Simulation summary

1. wurtzite AlN (P63mc), vacancy of Al, net spin 1 μB at charge -2 and 0 μB at charge -3, in a metastable form at charge -2: DD-r2SCAN (-2/-3) level relative to the valence band maximum 3.38 eV, (-2/-3) level's depth below the conduction band minimum 3.26 eV
2. 2H-MoS2 (P63/mmc), arsenic interstitial (As_i): DD-RSH-CAM (remark: a lower state may be missing; a charge may not be stable; this method missed its lab check) (+3/+2) level relative to the valence band maximum 0.04 eV, (+3/+2) level's depth below the conduction band minimum 1.43 eV
3. ZnTe (F-43m), Ag on Zn's site: r2SCAN+rVV10 with HSE06 band edges (remark: spin-orbit coupling matters here, and is left out; less sure for a partly filled d or f shell; this method missed its lab check) (0/-1) level relative to the valence band maximum 0.21 eV, (0/-1) level's depth below the conduction band minimum 2.11 eV; vs lab value: ZnTe (F-43m): defect level above the valence band = 121 meV (for Ag, acceptor), defect level above the valence band = 110 meV (for Ag, acceptor)
4. Si2ON2 (Cmc21), silicon-site sodium (Na_Si): DFT-HSE06 (remark: the host's gap may be too narrow) (-1/-2) level relative to the valence band maximum 2.57 eV, (-1/-2) level's depth below the conduction band minimum 4.03 eV, (-2/-3) level relative to the valence band maximum 2.98 eV, (-2/-3) level's depth below the conduction band minimum 3.62 eV